Simulation summary

half-Heusler TaCoSn by hybrid DFT (HSE06) => calculated least direct gap 1.98 eV
PdGa2Te4 (I4/m) by r2SCANh => calculated least direct gap 1.87 eV, density 5.99 g/cm³, energy above competing phases 9 meV/atom
TlDyI3Br (Pc) by r2SCAN+rVV10 (remark: 4f levels left out) => calculated least direct gap 3.27 eV
yttrium oxytungstate (P2/c) by r2SCANh => calculated least direct gap 4.69 eV, calculated band gap with spin-orbit coupling 4.60 eV, density 6.83 g/cm³, energy above competing phases -62 meV/atom; vs expt.: Y2WO6 (P21/m): density = 6630 kg/m³